Calculated properties

RPBE//rev-vdW-DF2 gives the reaction 3 RhCp(CO)2(g) + 4 SiH3CH3(g) → Rh3Si4(s) + 19/5 CpH(g) + 6 CO(g) + 81/10 H2(g) (remark: this method missed its lab check, putting depositions too far uphill) an electronic contribution to the reaction energy of 3.13 eV, a reaction free energy at 200 °C with each gas at 1 bar of -3.94 eV, a reaction free energy at 300 °C with each gas at 1 bar of -5.21 eV and a reaction free energy at 400 °C with each gas at 1 bar of -6.48 eV.

PBE0-D3(BJ)//ωB97X-D3(BJ) gives the gas-phase dissociation SiMe3(iBu) → SiMe2(iBu) + CH3 (remark: not checked against measurements) a 0 K bond dissociation energy of 3.75 eV.

r2SCAN on r2SCAN+rVV10 geometries predicts that the reaction Si-H + CH3OH → Si-OCH3 + H2 of one molecule with one Si-H bond in Si$_{36}$N$_{22}$C$_{28}$H$_{54}$ model of a-SiCN:H at 39 at% H (at a representative 1.49 Å Si–H bond, with the attacked Si coordinated by 1 H, 2 N and 1 C, and the leaving H by 1 Si) (remark: the same calculation in r2SCAN+rVV10 missed its lab check on reaction energies; the glass is a bond-switching model) has a reaction energy (relative to the gas-phase molecule and pristine glass, by-product in the gas phase, negative if exothermic) of -0.74 eV.

r2SCAN+rVV10 predicts that a 5-layer stack of BN in Ab Bc Ca Ab Ca stacking (anion positions in capital letters, lowest atomic plane first) (remark: not checked against measurements) has a CB edge position (M point) vs. top vacuum level of -1.215 eV, a proportion of the conduction-band-edge state localised in layer 1 from the bottom of 3 %, a proportion of the conduction-band-edge state localised in layer 2 from the bottom of 15 %, a proportion of the conduction-band-edge state localised in layer 3 from the bottom of 31 %, a proportion of the conduction-band-edge state localised in layer 4 from the bottom of 45 % and a proportion of the conduction-band-edge state localised in layer 5 from the bottom of 6 %.